Calculated properties

Formula & Space group & Functional & Theoretical lowest direct bandgap [eV] \\
\hline
Pb2LaNbO6 & Pmm2 & DFT-r2SCAN & 2.361 \\